DFT results

Zr4NbAl3 (C2/m)
functional: DFT-r2SCAN
net magnetization: 0.00 μ_B/atom

V5Cu (Cmmm)
functional: DFT-r2SCAN
net magnetization: 0.00 μ_B/atom